DFT results

| formula | space group | system | functional | remark | surface energy [J/m^2] |
|---|---|---|---|---|---|
| BaLa3Ga4(001) surface | Pmmm, no. 47 | - | r2SCAN+rVV10 | - | 0.45 |
| MnAu5In(112) surface | Cm, no. 8 | - | r2SCAN meta-GGA | - | 0.77 |
| Li2BeZnGa2As4(201) surface | P-4m2, no. 115 | - | r2SCAN+rVV10 | - | 0.84 |
| Sr5Cu2O8(112) surface | I4/mmm, no. 139 | - | r2SCAN+U | - | 1.05 |
| PdTi5Si12O36(100) surface | C2, no. 5 | - | r2SCAN meta-GGA | - | 1.18 |
| Cs6Ga12Ge13Si4Sb5(111) surface | F-43m, no. 216 | - | r2SCAN+rVV10 | - | 0.60 |
| KLiAgSbS4(10-11) surface | P31, no. 144 | - | r2SCAN+rVV10 | - | 0.40 |
| Y2Sc4WN8 | C2/m | (10-1) surface | r2SCAN meta-GGA | - | 1.98 |
| Nd5NSe4 | P21/m | (10-2) surface | r2SCAN meta-GGA | - | 0.62 |
| Li3AgAu2Ga6O12(2-1-12) surface | P-31m, no. 162 | - | r2SCAN meta-GGA | - | 0.87 |
| Pt2HfIn(111) surface | Fm-3m, no. 225 | - | GGA-PBEsol | perhaps lowered by a distortion | 1.40 |
| CaAcGe3(170) surface | Cmcm, no. 63 | - | r2SCAN meta-GGA | - | 0.67 |